PbAl2S4 (Cccm), -1% biaxial strain in the (001) plane | PBEsol | longest distance from Al to its first shell of neighbours 2.288 Å | strain normal to the (001) plane 0.782 %